DFT results

Sn3Pb3Si4Ge2 in Cm
functional: SCAN
remark: doubtful: it includes the strain energy of another functional's geometry
energy of mixing from Sn3Si2Ge and Pb3Si2Ge in the Imm2 structure: 8.828 meV/atom

Sn5PbSi4Ge2 in P1
functional: SCAN
remark: doubtful: it includes the strain energy of another functional's geometry
energy of mixing from Sn3Si2Ge and Pb3Si2Ge in the Imm2 structure: 9.274 meV/atom